Crystal	Symmetry	Case	Method	Remark	Result
Al5PAs4	#119	-	GFN1-xTB (tight binding)	-	softest optical mode frequency at q = 0 (negative if unstable) 54.22 cm⁻¹
Mg2TeSe	#123	-	RPA@r2SCAN	-	MgSe–MgTe mixing energy (Fm-3m endmembers as reference) 59.48 meV atom⁻¹
BeMg4S3Te2	R3m	-	r²SCAN	without LO-TO splitting	ω_max(Γ) 516 cm⁻¹
CuCoTi	#63	-	GGA-PBEsol	-	atomic volume 12.2 A^3/atom
AlCoRuTa	#99	-	PET-OMat-S (machine-learned potential)	-	bulk modulus 200 GPa
PbCa2Cl6	#12	-	rVV10	-	formation energy per atom -2.20 eV atom⁻¹
AlZn3Cd2	#166	same cell size and shape as Mg2Zn3Al	r2SCAN+D3(BJ)	-	N(E) within ~0.2 eV of EF 0.319 states/eV per atom
1T-VSe2	-	-	rVV10	-	net spin moment 0.25 μB/atom
CdFrCl3	#221	-	optPBE-vdW	-	formation energy per atom -1.68 eV atom⁻¹
Ni6Ga4AlSi	I4/mmm	-	MACE-MPA-0 (machine-learned potential)	-	atomic volume 12.1 A^3/atom
BaAl2S4	Cccm	-	GGA-PBEsol	-	formation energy per atom -1.52 eV atom⁻¹
Al2Sr3As3P	#5	+2.4% [100] uniaxial strain	r²SCAN	without LO-TO splitting	ω_max(Γ) 389 cm⁻¹
Zn2Ni3CoSc6	#107	-	HISS	-	calculated band gap Eg 0.00 eV
ZrRhSb	F-43m	-	optB88-vdW	-	calculated band gap Eg 1.16 eV
La4TeSe3S2	#6	-	r2SCAN+D3(BJ)	-	formation energy per atom -2.16 eV atom⁻¹
Mo3SSe3Te2	P3m1	-	r2SCAN+rVV10	-	formation energy per atom -0.41 eV atom⁻¹
AlCoRhNi	Pmmm	-	N12	doubtful: the cell and its end members may not have kept one structure	AlCo2Ni–AlRh2Ni mixing energy (P4/mmm endmembers as reference) 44.02 meV atom⁻¹
BiSc2NaO6	#146	under 8 GPa	HSE	-	unit-cell parameter a 5.384 Å; lattice parameter c 14.33 Å; density ρ 5.788 g/cc; mean nearest-neighbour distance 2.053 Å; minimum first-shell distance around Sc 2.006 Å; maximum first-shell Sc–neighbour separation r_max 2.203 Å
Cu2CdSnS2Te2	C2	-	GGA-PBEsol	-	atomic volume 24.7 A^3/atom
IrTi2Mg	#225	-	PET-OMAD-S (machine-learned potential)	-	longitudinal sound velocity vl (polycrystalline) 4.826 km s⁻¹; aggregate shear-wave velocity VS 2.000 km s⁻¹; θD from the mean sound velocity 269.9 K
Si2GeS6	#43	-	r²SCAN	-	atomic volume 26.2 A^3/atom
Ag2SnBr6	R-3	at 4 GPa	SevenNet-0+D3(BJ) (machine-learned potential)	-	atomic volume 24.8 A^3/atom
MnCo2Sn	Fm-3m	-	r²SCAN	without LO-TO splitting	ω_max(Γ) 249 cm⁻¹
Ba2BiSbO6	C2/m	+1% uniaxial strain along [100]	r²SCAN	-	strain energy per atom 0.828 meV atom⁻¹; uniaxial stress σ (positive in tension) 1.670 GPa
Mg3K2GeP4	#21	-	PET-OMat-S (machine-learned potential)	-	formation energy per atom -0.52 eV atom⁻¹
Al2GaYN4	#8	-	GGA-PBEsol	-	n∞ (orientational average) 2.425
BaGaN	P4/nmm	-	MACE-MPA-0 (machine-learned potential)	without LO-TO splitting	ω_max(Γ) 611 cm⁻¹
In2TlKCl4	#10	-	GGA-PBEsol	-	atomic volume 31.1 A^3/atom
NbZrSe4	#119	-1% [001] uniaxial strain	GGA-PBEsol	-	unit-cell parameter a 5.180 Å; lattice parameter c 10.04 Å; density ρ 6.162 g/cc; mean nearest-neighbour distance 2.593 Å; minimum first-shell distance around Nb 2.594 Å; maximum first-shell Nb–neighbour separation r_max 2.609 Å
Ba4Ge3O10	I4/mmm	-0.75% uniaxial strain along [110]	rigid-ion Morse (force field)	without LO-TO splitting	ω_max(Γ) 720 cm⁻¹
PbSn2SiO8	#12	-	r²SCAN	-	formation energy per atom -1.81 eV atom⁻¹
SrZnSi	P63/mmc	-	r²SCAN	-	N(E) within ~0.2 eV of EF 0.178 states/eV per atom; direction-averaged ωp 1.732 eV; in-plane Drude plasma frequency 2.020 eV; Drude ħω_p (c-axis component) 0.916 eV; (ρλ)_avg over directions 73.56 10⁻¹⁶ Ω m²; ρλ perpendicular to the c-axis 57.01 10⁻¹⁶ Ω m²